Calculated properties

According to r2SCAN+U, K2CuPdF6 [I4/mmm] has a nearest neighbours (Cu–F) of 1.92 Å, a nearest neighbours (Pd–F) of 2.13 Å and a nearest neighbours (K–F) of 2.88 Å.